Simulation summary

Within DFT-PBEsol, CaCu5-type Cu₅Y (remark: not checked against measurements) is found to have a squared Drude plasma energy (along a) of 21.8 eV² and a squared Drude plasma energy (along c) of 57.2 eV².
the monoanion [VO₂Cl(OH)]⁻ in water solution (tetrahedral, S = 0) was studied in B3LYP-D4/C-PCM with no outer waters, where its bond length from V to Cl equals 2.257 Å, its bond length from V to oxo equals 1.622 Å and its bond length from V to hydroxide equals 1.808 Å.
Within detailed balance with unit sticking on r2SCAN+rVV10//rev-vdW-DF2, Si-terminated IrSi(011) slab (axes b < a < c) carrying adsorbed SiClI₃ (remark: the same calculation in rev-vdW-DF2 missed its lab check on binding energies; some starts fell apart, so it may be short-lived) is found to have a log10 of the desorption rate constant in s⁻¹ (200 °C) of 7.6, a log10 of the desorption rate constant in s⁻¹ (300 °C) of 9.2 and a log10 of the desorption rate constant in s⁻¹ (400 °C) of 10.2.
Within ωB97M-V//ωB97X-D3(BJ), gaseous TaCl(NH2) (name: amidochlorotantalum) (remark: a ground state's spin is unsure; spin-contaminated) is found to have an electronic energy of the quartet relative to the doublet of 0.13 eV.
Within DFT-HSE06, a Fe–H defect pair (Fe_Ga–Hᵢ) in wurtzite gallium nitride (P6₃mc, hexagonal) (charge 0, spin 2, about Cs symmetry, nucleus: Fe with 1 H at 1.87 Å and 3 N at 1.93 to 1.94 Å, part of the defect and with the most spin) (remark: transition-metal guests' couplings missed their lab check; the orbital term is left out, and may be large) is found to have a principal ⁵⁷Fe hyperfine value (smallest in size) of -12.2 MHz, a principal ⁵⁷Fe hyperfine value (middle in size) of -12.5 MHz, a principal ⁵⁷Fe hyperfine value (largest in size) of -27.3 MHz and a core-polarization part of the isotropic ⁵⁷Fe hyperfine coupling of -29.3 MHz.
Within r2SCAN + transition-state theory with r2SCAN vibrations, AlCu₃ (Pmmn, orthorhombic) (no deviation from stoichiometry, axial ratio b/a greater than 1) (remark: this method missed its lab check on diffusion in compounds; leaves out a mechanism that could be faster; a lower path may exist) is found to have a Arrhenius activation energy at 300 °C of the net-transport (not tracer) diffusivity of Cu (along a) of 1.92 eV, a log10 of the net-transport (not tracer) diffusivity of Cu in cm²/s at 100 °C (along a) of -27.5, a log10 of the net-transport (not tracer) diffusivity of Cu in cm²/s at 300 °C (along a) of -18.4, a log10 of the net-transport (not tracer) diffusivity of Cu in cm²/s at 400 °C (along a) of -15.9, a prefactor of the net-transport (not tracer) diffusivity of Cu (along a) of 0.03 cm²/s and an activation volume of the net-transport (not tracer) diffusivity of Cu (along a) of 0.85 atomic volumes.
Within DFT-PBEsol, the band of the O-H stretch of hydrogen-bonded OH bonded to Mo and Si (one mode per cell) at the reacting site before the step O-H* + O-MoCl4* → (O)2MoCl3* + HCl (earlier: MoCl5 binds at O-H and loses Cl as HCl) on amorphous SiO₂ with a surface OH density of 4.1 nm⁻² (1.5 nm² surface cell) (remark: one small patch, and a learned potential made the glass) is found to have a mean length of the stretching bonds of 1.017 Å.
lanthanum-doped ZrO₂ in the polar Pca2_1 phase, La on 6.25% of cation sites with compensating V_O on 1.56% of O sites (stress-free, one Zr₃₀La₂O₆₃ SQS, homogeneous ferroelectric reversal, oxygen shifting across the cation planes via the Pbcm phase) was studied in r2SCAN+rVV10, where its mean travel of the anions relative to the cations equals 0.708 Å and its effective charge of an anion over its travel equals -2.02 e.